DFT results

orthorhombic Pb3SeO4I2 (Amm2) was studied in CAM-B3LYP, where its calculated energy gap equals 4.6 eV.
Mg2Zn4Se5Te (P3) was studied in DFT-HSE06, where its average volume per atom equals 25 Å^3/atom.
Within revTPSS, rhombohedral Mg2Pt3Si (R-3m) is found to have a DOS within ~0.2 eV of E_F of 0.254 states/eV per atom.
B2 RhGa (Pm-3m) was studied in DFT-HSE06 (remark: without LO-TO splitting), where its ω_max(Γ) equals 189 cm-1.
Within PBEsol+D3(BJ), trigonal BaCdO2 (P3_121) is found to have an E_form of -1.9 eV per atom.
orthorhombic TiMoGe2Si2 (Amm2) (uniaxially strained by +2% along [001]) was studied in DFT-PBEsol, where its lowest zone-center optical phonon frequency (negative if imaginary) equals 135.2 cm-1.
Within PET-MAD-S 1.6 (machine-learned potential), NaAuAl2Se4 (I-4) is found to have an E_form of -0.9 eV per atom.
tetragonal LiZn2GaS4 (I-42m) was studied in DFT-PBEsol, where its total (electronic + ionic) dielectric constant equals 8.
Within HSEsol, orthorhombic HfZr2Co3Zn3In3 (Imm2) is found to have a calculated minimum direct band gap of 0.373 eV.
trigonal La2Zn3NiAl2 (P3m1) was studied in DFT-HSE06 (remark: doubtful: it includes the strain energy of another functional's geometry), where its E_form equals -0.4 eV per atom.
Within PBEsol+DMFT, tetragonal MoSiSb (I4mm) is found to have a maximum dynamically screened moment of a d shell in the paramagnetic state of 0.051 μB, a maximum instantaneous local moment of a d shell of 1.734 μB and a quasiparticle mass renormalization of 1.078.
Within HSE06+D3(BJ), rhombohedral LuH2I (R-3m) is found to have a calculated energy gap of 2.1 eV.
trigonal Hf2Zr2S3Se5 (P3m1) (-1.5% (0001) biaxial strain) was studied in rev-vdW-DF2, where its calculated energy gap equals 0.0 eV.
Within vdW-DF3-opt2, rhombohedral LiIn2BiI6 (R3) is found to have an E_form of -0.9 eV per atom.
Within DFT-PBEsol, cubic YbNi4Cd (F-43m) (-1% (111) biaxial strain) is found to have a lowest zone-center optical phonon frequency (negative if imaginary) of 128.1 cm-1.
orthorhombic Cu5Ga (Cmmm) (-1% (001) biaxial strain) was studied in DFT-r2SCAN (remark: without LO-TO splitting), where its ω_max(Γ) equals 238 cm-1.